First-principles data

With r²SCAN+rVV10, we obtain for an M-phase (P21/c) HfO$_2$ ($\bar{1}$11) film with 6 layers of metal ions and vacuum on both sides (bare, defects per 44 Å²: 1 Mg on Hf and 1 V_O, dopant position: middle layers) (remark: not checked against measurements) an ECN_av(Mg) of 5.8, a mean Mg–ligand bond length of 2.122 angstrom, an avg. Mg partial charge (Bader) of 1.70 e, a shortest Mg–V_O distance of 2.19 angstrom and a change in bond vectors far from the dopant atoms (mean) of 0.04 angstrom.